Simulation summary

Crystal & Symmetry & Case & Method & Result \\
\hline
ZrPt$_2$Se$_6$ (zirconium platinum selenide) & C2/m & +2.4% (001) biaxial strain, out-of-plane dimension fixed & GW (G₀W₀@HSE06) & calculated band gap 1.43 eV \\
LuAP & R3m & lattice parameters set to BiAlO$_3$ values & r2SCAN & mean electron mass 0.40 m_e \\